Computed values

Task: estimate the r2SCAN result for Pd5InP (space group P4/mmm) (on the lattice of Ni5InP).
Answer: average nearest-neighbor distance 2.338 angstrom and average distance from the Pd site to the atoms in its nearest-neighbour shell 2.463 angstrom

Task: estimate the r2SCAN result for tetragonal CdMgSe2 (space group P4/mmm, No. 123) (cell parameters taken from CdMgS2).
Answer: average nearest-neighbor distance 2.674 angstrom and ⟨dNN⟩ (Se site, 6-fold coordination) 2.675 angstrom

Q: What does r2SCAN give for Cs6OSe2 (space group P-3m1) (on the lattice of Cs6OPo2)?
A: The average nearest-neighbor distance is 3.087 angstrom and the ⟨dNN⟩ (Se site, 12-fold coordination) is 4.131 angstrom.

Q: What does r2SCAN give for rhombohedral Cd5Sn3Se8 (space group R-3m, No. 166) (+3% biaxial strain in (0001), no Poisson relaxation)?
A: The average nearest-neighbor distance is 2.933 angstrom, the d_min(Se–first shell) is 2.900 angstrom and the d_max from Se to its first coordination shell is 3.034 angstrom.

Task: estimate the r2SCAN result for Ba2AuP (space group Fm-3m) (+1.5% biaxial strain in the (111) plane, other dimensions held).
Answer: average nearest-neighbor distance 3.411 angstrom, d_min(Ba–first shell) 3.410 angstrom and d_max from Ba to its first coordination shell 3.459 angstrom

Q: What does r2SCAN give for orthorhombic SrCuO2 (space group Cmcm, No. 63) (-3% biaxial strain in (010), no Poisson relaxation)?
A: The average nearest-neighbor distance is 2.031 angstrom, the d_min(O–first shell) is 1.885 angstrom and the d_max from O to its first coordination shell is 1.909 angstrom.

Task: estimate the r2SCAN result for NiAs-type AuSn (ε = +1% along [0001], all other strain components zero).
Answer: average nearest-neighbor distance 2.851 angstrom, d_min(Au–first shell) 2.819 angstrom and d_max from Au to its first coordination shell 2.884 angstrom

Q: What does r2SCAN give for SrYRu2Si2 (space group P4mm) (on the lattice of LaYRu2Si2)?
A: The average nearest-neighbor distance is 2.616 angstrom and the ⟨dNN⟩ (Sr site, 10-fold coordination) is 3.248 angstrom.

Task: estimate the r2SCAN result for tetragonal Rb3CdH5 (space group I4/mcm, No. 140) (+2.4% biaxial strain in (001), no Poisson relaxation).
Answer: average nearest-neighbor distance 2.340 angstrom, d_min(Rb–first shell) 2.936 angstrom and d_max from Rb to its first coordination shell 3.396 angstrom

Task: estimate the HSE06 result for antiperovskite Ca3SnO (space group Pm-3m, No. 221) (+2.25% biaxial strain in (110), no Poisson relaxation).
Answer: average nearest-neighbor distance 2.641 angstrom, d_min(Sn–first shell) 3.414 angstrom and d_max from Sn to its first coordination shell 3.490 angstrom

Task: estimate the HSE06 result for monoclinic BiGaO3 (space group Cm, No. 8) (+2% biaxial strain in (001), no Poisson relaxation).
Answer: average nearest-neighbor distance 1.955 angstrom, d_min(Ga–first shell) 1.828 angstrom and d_max from Ga to its first coordination shell 2.032 angstrom

Q: What does HSE06 give for Heusler TiFe2Sn (under +3.6% shear between [001] and [110])?
A: The average nearest-neighbor distance is 2.534 angstrom, the d_min(Fe–first shell) is 2.530 angstrom and the d_max from Fe to its first coordination shell is 2.636 angstrom.

Q: What does HSE06 give for tetragonal YZr2NbO8 (space group I-4, No. 82) (cell parameters taken from LaZr2NbO8)?
A: The average nearest-neighbor distance is 2.009 angstrom and the ⟨dNN⟩ (Y site, 8-fold coordination) is 2.386 angstrom.

Task: estimate the PBEsol result for monoclinic Rb2TlGaSe6 (space group Cm, No. 8) (cell parameters taken from K2TlGaSe6).
Answer: average nearest-neighbor distance 2.710 angstrom and average distance from the Rb site to the atoms in its nearest-neighbour shell 3.578 angstrom

Task: estimate the r2SCAN result for Ti3Au (space group P4/mmm) (+2% biaxial strain in the (001) plane, other dimensions held).
Answer: average nearest-neighbor distance 2.884 angstrom, d_min(Au–first shell) 2.882 angstrom and d_max from Au to its first coordination shell 3.020 angstrom

Task: estimate the r2SCAN result for Li3TaO4 (space group C2/m) (+2% biaxial strain in the (001) plane, other dimensions held).
Answer: average nearest-neighbor distance 1.996 angstrom, d_min(O–first shell) 1.941 angstrom and d_max from O to its first coordination shell 2.459 angstrom

Q: What does r2SCAN give for orthorhombic ScTiIr2 (space group Cmmm, No. 65) (cell parameters taken from ScHfIr2)?
A: The average nearest-neighbor distance is 2.812 angstrom and the ⟨dNN⟩ (Ti site, 14-fold coordination) is 2.997 angstrom.

Task: estimate the r2SCAN result for orthorhombic HfRhSi2 (space group Pmn2_1, No. 31) (cell parameters taken from HfNiSi2).
Answer: average nearest-neighbor distance 2.464 angstrom and ⟨dNN⟩ (Rh site, 7-fold coordination) 2.466 angstrom

Q: What does HSE06 give for trigonal Li2Nb2Se3S (space group P3m1, No. 156) (ε = +3% along [11-20], all other strain components zero)?
A: The average nearest-neighbor distance is 2.578 angstrom, the d_min(Nb–first shell) is 2.511 angstrom and the d_max from Nb to its first coordination shell is 2.623 angstrom.

Task: estimate the r2SCAN result for tetragonal LaY2Cd (space group P4/mmm, No. 123) (cell parameters taken from LaY2In).
Answer: average nearest-neighbor distance 3.340 angstrom and ⟨dNN⟩ (Cd site, 12-fold coordination) 3.376 angstrom

Q: What does r2SCAN+rVV10 give for W2TiMoTe8 (space group P-6m2) (+1.5% uniaxial strain along [11-20], other dimensions held)?
A: The average nearest-neighbor distance is 2.736 angstrom, the d_min(Te–first shell) is 2.729 angstrom and the d_max from Te to its first coordination shell is 2.756 angstrom.

Task: estimate the r2SCAN result for tetragonal zirconium monosulfide (ZrS) (space group P4/nmm, No. 129) (+2% biaxial strain in (001), no Poisson relaxation).
Answer: average nearest-neighbor distance 2.663 angstrom, d_min(S–first shell) 2.663 angstrom and d_max from S to its first coordination shell 2.875 angstrom

Task: estimate the PBEsol result for La2Si2Te (space group R-3m) (on the lattice of La2Ge2Te).
Answer: average nearest-neighbor distance 2.936 angstrom and ⟨dNN⟩ (Si site, 3-fold coordination) 2.534 angstrom

Task: estimate the HSE06 result for Cd3Zn3S2Te4 (space group P3m1) (+3.38% shear strain between [1-100] and [0001]).
Answer: average nearest-neighbor distance 2.588 angstrom, d_min(Cd–first shell) 2.533 angstrom and d_max from Cd to its first coordination shell 2.840 angstrom